compound & space group & system & functional & mean phonon thermal conductivity κph at 300 K from the Peierls-Boltzmann equation with a learned interatomic potential [W/mK] & κL along the highest-κL direction (BTE, MLIP, 300 K) [W/mK] & min. principal κL (300 K, BTE, MLIP) [W/mK] & κL,max/κL,min at 300 K (MLIP, BTE) & average lattice thermal conductivity without isotope scattering at 300 K from the Boltzmann transport equation with a machine-learned interatomic potential [W/mK] & phonon ⟨Γ/ω⟩ at 300 K (MLIP, BTE) [%] & experimental value \\
\hline
Co3Mn5O9 & P21 & temperature: 300 & Boltzmann equation in PET-OMat, on a structure that the potential relaxed and DFT didn't & 3.01 & 3.29 & 2.48 & 1.33 & 3.01 & 3.23 & - \\
AlF3 & Im-3, no. 204 & temperature: 300 & Boltzmann equation in PET-MAD, on a structure that the potential relaxed and DFT didn't & 13.83 & 13.83 & 13.83 & 1.00 & 13.83 & 1.34 & AlF3 (phase not stated): thermal conductivity 0.31 W/(m K) (cross-plane, 0.194-0.544 um film on sapphire) \\
Cs2BaSnTe4 & P21/c, no. 14 & temperature: 300 & Boltzmann equation in PET-MAD, on a structure that the potential relaxed and DFT didn't & 0.27 & 0.28 & 0.26 & 1.06 & 0.27 & 4.03 & - \\
zinc-blende AlN & - & temperature: 300, grain: 20 & Boltzmann equation in PET-MAD, on a structure that the potential relaxed and DFT didn't & 291.24 & 291.24 & 291.24 & 1.00 & 291.55 & 0.18 & AlN (P63mc): thermal conductivity 260 W/(m K) (ceramic, >99.8% purity) \\